Formula, Symmetry, System, Theory, Result
alpha-quartz O2Si, "P3221, no. 154", "Hf–P complex (Hf_{Si}–P_{Si}), charge +1, C1 symmetry, atom: the defect's P, with 4 O as neighbours", HSE06 at r²SCAN's lattice, "single-atom (Einstein) wavenumber (stiffest axis, with all other atoms held) 803 cm-1"
4H-CSi, "P63mc, no. 186", "C–F complex (C_{Si}–F_{C}), 4H polytype, charge -1, Cs symmetry, atom: the defect's C, with 3 C as neighbours", r2SCAN, "single-atom (Einstein) wavenumber (stiffest axis, with all other atoms held) 750 cm-1; single-atom (Einstein) wavenumber (middle axis, with all other atoms held) 722 cm-1; single-atom (Einstein) wavenumber (softest axis, with all other atoms held) 490 cm-1"